## (2×1) phase of H-capped Si(001), reaction GeH3(g) + H* → GeH4(g) (abstraction by a radical) at a surface Si atom, 2.36 nm² supercell
transition-state theory on r2SCAN+rVV10 results
remark: this method missed its lab check on barriers; a barrierless path may exist
common logarithm of the reaction rate in s⁻¹ per open site under 1 Torr of reactant gas at 400 °C: 4.4
common logarithm of the reaction rate in s⁻¹ per open site under 1 Torr of reactant gas at 600 °C: 4.3
common logarithm of the reaction rate in s⁻¹ per open site under 1 Torr of reactant gas at 800 °C: 4.2
common logarithm of the reaction rate in s⁻¹ per open site under 1 Torr of reactant gas at 1000 °C: 4.2

## α-cristobalite SiO2(101) with 2.4 OSiMe3 and 2.4 OH per nm², etch step (*O)Si(CH3)3 + SF4(g) → (*O)SiF(CH3)2 + CH3(SF3)(g) (SF4 replacing CH3), 1.63 nm² cell
transition-state theory on rev-vdW-DF2//r2SCAN+rVV10 results
remark: r2SCAN+rVV10 missed its lab check on barriers; a lower path may exist
log10 of the gas-surface reaction rate per open site in s⁻¹ at 1 Torr and 25 °C, gas phase as the initial state: -29.9
log10 of the gas-surface reaction rate per open site in s⁻¹ at 1 Torr and 250 °C, gas phase as the initial state: -16.9
log10 of the gas-surface reaction rate per open site in s⁻¹ at 1 Torr and 600 °C, gas phase as the initial state: -9.7
log10 of the rate coefficient in s⁻¹ for crossing the activation barrier from the adsorbed state, 25 °C: -21.6
log10 of the rate coefficient in s⁻¹ for crossing the activation barrier from the adsorbed state, 250 °C: -7.3